DFT results

Calculations on Y on La's site next to a vacancy of O in hexagonal La2O3 (P-3m1) (charge -1, spin 1/2, on the O site with 6 La at a mean 2.73 Å, about C1 symmetry, nucleus: La with 7 O at 2.31 to 2.76 Å, 6.74 Å from the atom with the most spin) with DD-PBE0 on HSE06 geometries (remark: this charge is never the stable one; the defect's images may have set the spin's place; the isotropic part lacks core polarization) yield an isotropic HFCC for lanthanum-139 of 17.9 MHz and an axial component T of the ¹³⁹La A-tensor (A∥ = a$_{iso}$ + 2T) of -0.30 MHz.